First-principles data

formula; symmetry; theory; result
SrTa2S5O; Cm; DFT-r2SCAN; volume per atom 22.4 Å^3/atom
SrRhCoP2; I-4m2; PBEsol+DMFT; "largest paramagnetic-state d-shell local moment at long times 0.286 μB; max. instantaneous d moment 1.432 μB; quasiparticle mass renormalisation 1.283"
SrPbO2; Pmmn; DFT-r2SCAN; "average high-frequency dielectric constant 4.485; n∞ (orientational average) 2.118"
Hf3Ga; Pm-3n; DFT (LDA); formation energy from the elements -0.25 eV/atom